Calculated properties

Q: What does transition-state theory on ωB97M-V//r2SCAN+rVV10 give for the reaction Si-H* + SiMe3Cl → Si-SiMe3* + HCl (ligand exchange on a hydrogen-ended surface) on Si(100)-(2×1)-H with singly H-terminated dimer atoms (1.18 nm² surface cell) (remark: not checked against measurements)?
A: The log10(rate/s⁻¹) per free site from the gas at 1 Torr, 100 °C is -21.7, the log10(rate/s⁻¹) per free site from the gas at 1 Torr, 200 °C is -16.8, the log10(rate/s⁻¹) per free site from the gas at 1 Torr, 300 °C is -13.7, the log10(rate/s⁻¹) per free site from the gas at 1 Torr, 400 °C is -11.4, the log10 of the rate coefficient in s⁻¹ for crossing the barrier out of the adsorbed state at 100 °C is -15.0 and the log10 of the rate coefficient in s⁻¹ for crossing the barrier out of the adsorbed state at 200 °C is -9.3.